First-principles data

monoclinic HfO$_2$ (P2$_1$/c), defect pair of a fluorine substitutional on oxygen and a vacancy on the oxygen sublattice, at O sites with 4 Hf neighbors (average 2.20 Å) and 3 Hf neighbors (average 2.08 Å), spin moment 0 μB in the -1 charge state and 1 μB in the -2 charge state / hybrid DFT (HSE06) (remark: a lower electronic state was found; the host also self-traps holes; such values missed their lab check) / full width at half maximum of the emission band at 0 K for hole capture at charge -2: 0.45 eV
4H-SiC (P6$_3$mc), interstitial rhodium atom, spin magnetic moments of 1 and 0 μB in charge states 0 and -1, respectively / HISS (remark: such values missed their lab check) / PL FWHM (0 K, electron capture, initial charge 0): 0.29 eV
β-Si$_3$N$_4$, oxygen substitutional on nitrogen, N site surrounded by 3 Si atoms averaging 1.74 Å away, m$_{tot}$(q = -2) = 1 μB, m$_{tot}$(q = -3) = 0 μB, q = -2 not in its ground-state configuration / DFT (r2SCAN) (remark: it has rearranged away from the named sites; one charge is never the lowest (negative U); such values missed their lab check) / PL FWHM (0 K, electron capture, initial charge -2): 0.60 eV / full width at half maximum of the emission band at 0 K for hole capture at charge -3: 0.59 eV
diamond cubic Si (Fd-3m), W on Si's site, net spin 2 μB at charge 0 and 1 μB at charge -1 / DD-r2SCAN (remark: such values missed their lab check) / full width at half maximum of the emission band at 0 K for hole capture at charge -1: 0.10 eV
wurtzite GaN (P6$_3$mc), defect pair of a manganese substitutional on gallium and a vacancy on the gallium sublattice, spin magnetic moments of 1 and 2 μB in charge states +2 and +1, respectively / HISS (remark: the spin is unsure; may be a broken-symmetry spin state; such values missed their lab check) / PL FWHM (0 K, electron capture, initial charge +2): 0.43 eV